crystal & space group & method & result \\
\hline
Pd2PtB (palladium platinum boride) & Pmmn, #59 & DFT (r2SCAN) & DOS at E_F with SOC 0.37 per eV per atom \\
intermetallic Mg8PtIn2 & Immm, #71 & DFT (r2SCAN) & DOS at E_F with SOC 0.33 per eV per atom \\
intermetallic Sc2Mg2AuCd3 & P-4m2, #115 & DFT (r2SCAN) & DOS at E_F with SOC 0.34 per eV per atom \\
Mg2InSn2 & P4/mbm & DFT (r2SCAN) & DOS at E_F with SOC 0.28 per eV per atom \\
intermetallic YbMg & Pm-3m, #221 & DFT (r2SCAN) & DOS at E_F with SOC 2.03 per eV per atom \\
intermetallic BaSrAgAu & F-43m, #216 & DFT (r2SCAN) & DOS at E_F with SOC 0.69 per eV per atom \\
intermetallic Ba2In2Sn & C2/m, #12 & DFT (r2SCAN) & DOS at E_F with SOC 0.39 per eV per atom \\
intermetallic Y2PtZn16 & R3m, #160 & DFT (r2SCAN) & DOS at E_F with SOC 0.32 per eV per atom; atomization energy per atom with SOC 2.28 eV per atom \\
NH4InI3 & Pmm2 & r2SCAN+rVV10 & DOS at E_F with SOC 0.11 per eV per atom \\
La6Co3Te & P21/m & DFT (r2SCAN) & DOS at E_F with SOC 0.68 per eV per atom \\
intermetallic Ti2AuZn6 & Cmmm, #65 & DFT (r2SCAN) & DOS at E_F with SOC 0.48 per eV per atom \\
Ca2MnIrO6 (calcium manganese iridium oxide) & P2_1/c, #14 & r2SCAN+U & DOS at E_F with SOC 0.11 per eV per atom \\
intermetallic PaIrAl5 & P4/mmm, #123 & DFT (r2SCAN) & DOS at E_F with SOC 0.64 per eV per atom \\
Sr9Bi3N2 & P-3m1 & r2SCAN+rVV10 & DOS at E_F with SOC 0.22 per eV per atom \\
intermetallic Ti5NbPt2 & P-4m2, #115 & DFT (r2SCAN) & DOS at E_F with SOC 0.68 per eV per atom; atomization energy per atom with SOC 5.67 eV per atom \\
NbPtSe4 & Cm & r2SCAN+rVV10 & DOS at E_F with SOC 0.63 per eV per atom \\
intermetallic RhPdAgSn & F-43m, #216 & DFT (r2SCAN) & DOS at E_F with SOC 0.57 per eV per atom \\
intermetallic Ba2MgAgAu & P4/nmm, #129 & DFT (r2SCAN) & DOS at E_F with SOC 0.67 per eV per atom \\
Pd3Te (palladium telluride) & Fm-3m, #225 & DFT (r2SCAN) & DOS at E_F with SOC 0.42 per eV per atom \\
Na3MnNp3S8 (sodium manganese neptunium sulfide) & R-3m, #166 & DFT (r2SCAN) & DOS at E_F with SOC 0.40 per eV per atom \\
NiGeTe & P2_1/c, #14 & DFT (r2SCAN) & DOS at E_F with SOC 0.23 per eV per atom \\
intermetallic LaPt2Ga & Pnma, #62 & DFT (r2SCAN) & DOS at E_F with SOC 0.38 per eV per atom \\
Ta2V4Ga3C3 (tantalum vanadium gallium carbide) & C2/c, #15 & DFT (r2SCAN) & DOS at E_F with SOC 0.55 per eV per atom \\
Hg5Se4S & R3m, #160 & r2SCAN+rVV10 & DOS at E_F with SOC 0.00 per eV per atom \\
Mg4MnTa3N8 (magnesium manganese tantalum nitride) & R-3m, #166 & DFT (r2SCAN) & DOS at E_F with SOC 0.29 per eV per atom; atomization energy per atom with SOC 5.62 eV per atom \\
intermetallic HfZr12Al3 & P4/mmm, #123 & DFT (r2SCAN) & DOS at E_F with SOC 0.96 per eV per atom; atomization energy per atom with SOC 5.44 eV per atom \\
CaCoIr2Ga4 & R-3m & DFT (r2SCAN) & DOS at E_F with SOC 0.34 per eV per atom \\
intermetallic TiPd4Zn2Sn & P4/mmm, #123 & DFT (r2SCAN) & DOS at E_F with SOC 0.61 per eV per atom \\
PaTi4S8 & R-3m & DFT (r2SCAN) & DOS at E_F with SOC 0.36 per eV per atom \\
intermetallic Hf2CoNi9 & P4/mmm, #123 & DFT (r2SCAN) & DOS at E_F with SOC 0.73 per eV per atom; atomization energy per atom with SOC 5.10 eV per atom \\
Hf2AsN & P6_3/mmc, #194 & DFT (r2SCAN) & DOS at E_F with SOC 0.14 per eV per atom \\
intermetallic Sr2MgRh4Sn3 & P-4m2, #115 & DFT (r2SCAN) & DOS at E_F with SOC 0.43 per eV per atom \\